Calculated properties

Crystal & Space group & System & Theory & Theoretical band gap [eV] \\
\hline
Co$_2$Zn$_2$Ga(100) & No. 127 & 5.9 Å film & HSE06 & 0.00 \\
Ba$_2$SeTe(010) & No. 59 & 13.5 Å film & HSE06 & 2.41 \\